PET-OMAD-S (machine-learned potential) predicts that TiPt$_{3}$Si$_{4}$ in Pm has a lowest optical-branch frequency at the BZ center (negative for an imaginary mode) of 64.80 cm⁻¹. PBEsol gives SrLuAl$_{4}$Ge$_{4}$ in P2/m (remark: doubtful: it includes the strain energy of another functional's geometry) an E$_{f}$ of -0.4 eV atom⁻¹. PBE+D3(BJ) predicts that PtS$_{2}$ in P-3m1 has a bulk modulus K of 61 GPa. vdW-DF-C09 predicts that HfPtSe$_{4}$ in P2/m has an E$_{f}$ of -0.8 eV atom⁻¹. RPBE gives fluorite MgF$_{2}$ a lowest optical-branch frequency at the BZ center (negative for an imaginary mode) of 210.7 cm⁻¹. PBE predicts that a sheet of Ge2SSe (+0.5% biaxial strain in its plane) (remark: doubtful: it relaxed to a cell whose proportions differ from the given one's by over 8%) has an electron affinity χ of 3.6 eV. PBEsol predicts that Cu4NCl in P-43m (remark: doubtful) has a directional harmonic mean hole mass ⟨1/m$_{h}$*⟩⁻¹ of 1.164 m₀. SevenNet-0 (machine-learned potential) predicts that Sc$_{2}$O$_{2}$Te in I4/mmm has an atomic volume of 17 Å3/atom. PBEsol gives LiMn$_{2}$O$_{3}$ in C2/c (remark: not the ground state) a mean density of states in a window of roughly ±0.4 eV centred on E$_{F}$ of 0.356 states/eV per atom, a spin polarisation near the Fermi level of -20.09 % and a largest local spin magnetic moment μ$_{spin}$ of 3.636 μ_B. rSCAN gives MgY$_{2}$Ge$_{2}$ in P4/mbm a mean density of states in a window of roughly ±0.2 eV centred on E$_{F}$ of 0.242 states/eV per atom. PBE gives HfTaSi$_{4}$ in F222 (under +2.4% shear between [100] and [010]) a mean distance to the closest neighbouring atom of 2.592 angstrom, a shortest Si nearest-neighbour distance of 2.565 angstrom and a d$_{max}$ from Si to its first coordination shell of 3.331 angstrom. optB88-vdW gives NbSbCl in P3m1 an E$_{f}$ of -0.6 eV atom⁻¹. PBEsol predicts that InGa$_{2}$P$_{2}$Sb in I-4m2 (cell parameters taken from InGa$_{2}$As$_{2}$Sb) (remark: without LO-TO splitting) has a highest phonon wavenumber at q = 0 (without LO–TO splitting) of 302 cm⁻¹. PBEsol predicts that BaCaVO$_{4}$ in I4mm ((100) plane strained biaxially by -3%) has an atomic volume of 13 Å3/atom. PBE gives DyCoTl in Pnma an a-axis lattice constant of 7.383 angstrom, a length of lattice vector b of 4.783 angstrom and a length of lattice vector c of 7.150 angstrom. HSE06@PBE gives an atomically thin sheet of ordered InTe$_{0.25}$Se$_{0.25}$S$_{0.5}$ (remark: doubtful) an E$_{vac}$ − E$_{VBM}$ of 6.3 eV. PBEsol predicts that SrMg$_{2}$Bi$_{2}$ in P-3m1 has a bulk modulus K of 36 GPa. WC gives Mn$_{3}$Fe$_{3}$GaGe in P4mm (remark: doubtful: it includes the strain energy of another functional's geometry) an E$_{f}$ of -0.1 eV atom⁻¹. PBE predicts that Li$_{2}$NiCo$_{3}$O$_{8}$ in R3m (at a pressure of 4.5 GPa) has a mean density of states in a window of roughly ±0.4 eV centred on E$_{F}$ of 0.564 states/eV per atom, a spin polarisation near the Fermi level of 19.16 % and a largest local spin magnetic moment μ$_{spin}$ of 1.504 μ_B. PBEsol predicts that La$_{2}$VMoN$_{4}$ in P-6m2 ((0001) plane strained biaxially by +2%) has a strain perpendicular to the (0001) plane of -1.631 %. rev-vdW-DF2 gives InBN2 in P-6m2 a density of 3.781 g/cm3, a mean distance to the closest neighbouring atom of 1.870 angstrom, an a-axis lattice constant of 3.239 angstrom and a ⟨d⟩ from the In site to its 3 NNs of 1.870 angstrom. PBE gives a two-dimensional (2D) nanosheet of In$_{2}$TeSe (remark: doubtful) an E$_{vac}$ − E$_{VBM}$ of 5.4 eV. PBEsol predicts that In$_{2}$AlAs$_{3}$ in Cc ((010) plane strained biaxially by -2%) has a directional harmonic mean hole mass ⟨1/m$_{h}$*⟩⁻¹ of 0.090 m₀, an energy relative to the unstrained structure of 7.960 meV atom⁻¹ and a mean in-plane normal stress in the tension-positive convention of -2.436 GPa. MACE-MPA-0 (machine-learned potential) predicts that InGa$_{3}$O$_{6}$ in Cm ((010) plane strained biaxially by +1.5%) has an energy relative to the unstrained structure of 4.300 meV atom⁻¹ and a mean in-plane normal stress in the tension-positive convention of 3.810 GPa. r2SCAN gives TaVN2 in P3m1 a theoretical energy band gap of 0.0 eV. PBEsol predicts that MgZnO$_{2}$ in Cm has an isotropic shear modulus μ (Hill approximation) of 42.57 GPa and a VRH-averaged elastic modulus E of 115.2 GPa. HSE06 predicts that GeSi2O6 in C2 (+1.2% uniaxial strain along [100]) has a theoretical energy band gap of 6.5 eV. r2SCAN predicts that BaPbHf$_{2}$O$_{6}$ in P4/mmm (remark: doubtful) has a directional harmonic mean hole mass ⟨1/m$_{h}$*⟩⁻¹ of 1.607 m₀. HSE06 gives a sheet of MnFeP2O6 (remark: doubtful: this k-mesh is coarse for a metal) a work function of 5.9 eV. LDA predicts that InMo3 in Fm-3m has a mean density of states in a window of roughly ±0.2 eV centred on E$_{F}$ of 0.812 states/eV per atom and a mean Fermi velocity ⟨v$_{F}$⟩ of 3.845 10⁵ m/s. PBE predicts that SnSiO$_{4}$ in C2/m (remark: doubtful: it includes the strain energy of another functional's geometry) has an energy difference ΔE with respect to the Pmn21 ordered configuration of -7.040 meV atom⁻¹. mBJ gives Pb$_{3}$ZrTi$_{2}$O$_{9}$ in P-3m1 a theoretical lowest direct band-gap energy E$_{dir}$ of 2.914 eV.